Ca2Ni3 in Immm by r2SCAN → average QTAIM charge of Ca 1.27 e, average QTAIM charge of Ni -0.85 e
Ba2Bi3Mg2 in C2/m by r2SCAN+rVV10 → elastic constant C46 -0.9 GPa